Simulation summary

MgPt2Al2 in P-3m1, wavelength: 633, thickness: 10 by DFT (PBEsol) => ⟨σ_abs⟩/V over the 400–700 nm band for a small sphere in H₂O 18.7 μm² per μm³, ⟨σ_abs⟩/V over the 700–1350 nm band for a small sphere in H₂O 7.0 μm² per μm³, imaginary part of the interband dielectric function averaged over 800–2500 nm 14.6
TlBiS2 in R3m by hybrid DFT (HSE06) => computed VBM–CBM gap 1.0 eV; vs experiment: TlBiS2 (R-3m): band gap 0.4 eV